A sheet of VOF3 was studied in LDA, where its electron affinity equals 6.46 eV.
Within optPBE-vdW, the (010) surface plane of rubidium indium phosphide (RbInP) (C2/m, no. 12) (8.3 Å slab) is found to have an electron affinity of 2.32 eV.
Within PBEsol, the (001) surface plane of BaSiSe3 (C2/m, no. 12) (10.7 Å slab) is found to have an electron affinity of 2.72 eV.
The (100) surface plane of sodium cadmium indium sulfide (NaCd2InS4) (I-42m, no. 121) (12.1 Å slab) was studied in HISS, where its electron affinity equals 4.20 eV.
The (10-11) surface plane of hafnium gold nitride (HfAuN) (R-3m, no. 166) (12.1 Å slab) was studied in MGGAC (remark: doubtful: the cells may differ in a second way, such as a distortion that only some of them made, so their differences needn't come from the stated change), where its electron affinity equals 4.35 eV.
Within HISS, the (100) surface plane of ordered CdS0.25Se0.5Te0.25 (I-42m, no. 121) (6.1 Å slab) is found to have an electron affinity of 3.46 eV.
Within LAK, the (110) surface plane of aluminum oxide (Al2O3) (C2/c, no. 15) (9.3 Å slab) is found to have an electron affinity of 3.72 eV. In experiments on Al2O3 (amorphous), the electron affinity is 3 eV.
The (010) surface of Na3H2I (Immm) (9.4 Å film) was studied in HISS, where its electron affinity equals 0.98 eV.